r2SCAN+rVV10 run on NbSr3ON3 (R3m, no. 160) finished: theoretical density = 5.04 g cm⁻³, energy above the lowest-energy combination of other phases = 148 meV atom⁻¹, cohesive energy per atom = 5.35 eV atom⁻¹